Simulation summary

HSE06 on r2SCAN geometries gives an H atom (neighbours Ga at 1.59 Å (which has 3 O), Ga at 2.02 Å (4 O); nearest O at 2.35 and 2.50 Å) at an O vacancy holding two H (charge +2; as one H on metal and a hydroxyl; the missing O was bonded to 3 Ga; nearest metals Ga at 1.8 Å, Ga at 2.1 Å, Ga at 2.1 Å, Ga at 3.1 Å and Ga at 3.6 Å) in amorphous In-Ga-O with In:Ga = 1:5 (remark: such values missed their lab check, which had only other elements; a learned potential made the glass) a ²H quadrupolar coupling constant (C_Q) of 0.076 MHz and an EFG tensor asymmetry of 0.34. r2SCAN meta-GGA predicts that an H atom (of a hydroxyl; nearest O at 0.971 and 2.51 Å; its O has Ga at 1.93 Å (which has 4 O), Ga at 2.17 Å (5 O)) at interstitial H (charge +1; as a hydroxyl; nearest metals Ga at 2.4 Å, Ga at 2.7 Å, Ga at 2.7 Å, Ga at 3.4 Å and In at 3.5 Å) in a-In–Ga–Zn–O with cation ratio In:Ga:Zn = 2:3:1 (remark: such values missed their lab check, which had only other elements; a learned potential made the glass) has a ²H quadrupolar coupling constant (C_Q) of 0.285 MHz and an EFG tensor asymmetry of 0.04.